Simulation summary

At the BEEF-vdW level, Ba2Nb2O7 (C2/m) shows an average volume per atom of 21.1 Å³ per atom. According to DFT-r2SCAN, Cd3BeS2Te2 (R3m) has an average volume per atom of 26.9 Å³ per atom. According to DFT-HSE06, Ti2AgCu (P4mm) has an average volume per atom of 15.6 Å³ per atom. At the PET-MAD-S 1.6 (machine-learned potential) level, ordered Al0.2Ga0.8P0.8Sb0.2 (R3m) shows an average volume per atom of 21.8 Å³ per atom. According to PET-OMAD-S (machine-learned potential), YAl3O6 (R3) has an average volume per atom of 9.6 Å³ per atom. According to PET-OMAD-S (machine-learned potential), ordered In0.8Al0.2P0.2As0.8 (Imm2) (+3% [100] uniaxial strain) has an average volume per atom of 26.8 Å³ per atom. At the DFT-PBEsol level, HfFeIrIn (F-43m) ((110) in-plane biaxial strain of +2.4%) shows an average volume per atom of 16.1 Å³ per atom. According to CHGNet 0.3.0 (machine-learned potential), YGaCO (R-3m) (-4.5% uniaxial strain along [1-100]) has an average volume per atom of 13.9 Å³ per atom.